S–Cs pair (neutral atoms, isolated), lowest electronic state found, relative to the separate atoms by scalar-relativistic LDA (remark: not checked against measurements) → interaction potential at an internuclear distance of 1.2 Å 77.12 eV, interaction potential at an internuclear distance of 1.3 Å 51.29 eV, interaction potential at an internuclear distance of 1.4 Å 33.56 eV, interaction potential at an internuclear distance of 1.5 Å 21.69 eV, interaction potential at an internuclear distance of 1.6 Å 13.80 eV, interaction potential at an internuclear distance of 1.8 Å 4.743 eV